Simulation summary

[ωB97M(2)//PBE0-D3(BJ)] the gas-phase reaction In(MeCp) → In + MeCp (remark: not checked against measurements; spin-orbit coupling is treated only roughly): bond dissociation enthalpy at 298 K = 309.6 kJ/mol
[PBE0-D3(BJ)] gas-phase reaction SiF(OMe)3 → SiF(OMe)2 + OMe (remark: not checked against measurements): bond dissociation enthalpy at 298 K = 487.7 kJ/mol, molar reaction entropy Δ_rS_m at 298 K and 1 bar = 188 J/(mol K)
[r2SCAN-D4//PBE0-D3(BJ)] gas-phase reaction BF3(NHMe2) → BF3 + HNMe2 (remark: this method missed its lab check): bond dissociation enthalpy at 298 K = 119.9 kJ/mol
[ωB97M-V//PBE0-D3(BJ)] gas-phase reaction TeH(NEt2) → TeH + NEt2 (remark: not checked against measurements; spin-orbit coupling is treated only roughly): bond dissociation enthalpy at 298 K = 156.9 kJ/mol, ΔrG (298 K, 1 bar) = 110 kJ/mol, ΔrG (500 K, 1 bar) = 79 kJ/mol, ΔrG (700 K, 1 bar) = 48 kJ/mol